DFT results

gaseous Al(NH2)3, name: triamidoaluminium / r2SCAN-D4//ωB97X-D3(BJ) (remark: this method's mean absolute error is over its lab check's limit) / ionisation energy (vertical): 8.52 eV
dissociation step *CH3C(O)CHC(CH2)O → *CH3C(CH)O + *CH2CO on the (111) facet of Cu / RPBE//rev-vdW-DF2 (remark: not checked against measurements) / surface reaction energy ΔE, each adsorbate in its own cell: 0.72 eV
Si36F8O68 model of FSG (SiOF) containing 7 atom % F, one Xe atom, at the bottleneck of one simulation cell, within a ring of 7 Si and 7 O, centered 2.47 Å from the nearest atom of the unperturbed glass, shortest contact Xe···O 2.94 Å / r2SCAN on r2SCAN+rVV10 geometries (remark: not checked against measurements; the glass is a bond-switching model) / permeation activation energy EP (maximum along the most favorable pathway through the glass, measured from the free gas): 1.67 eV / activation energy for diffusion, from the most stable site to the top of the easiest path through the glass: 1.70 eV
gas-phase reaction Zn(NEtMe)2 + H2S → Zn(NEtMe)(SH) + HNEtMe / ωB97M-V//PBE0-D3(BJ) (remark: not checked against measurements; the reactants first form a complex; the barrier from the reactants' complex may be much higher) / enthalpy of activation at 298 K (one step, relative to separated reactants): -11.6 kJ mol⁻¹ / Δ‡G (one step, 298 K, 1 bar, from separated reactants): 35 kJ mol⁻¹ / Δ‡G (one step, 500 K, 1 bar, from separated reactants): 67 kJ mol⁻¹ / Δ‡G (one step, 700 K, 1 bar, from separated reactants): 99 kJ mol⁻¹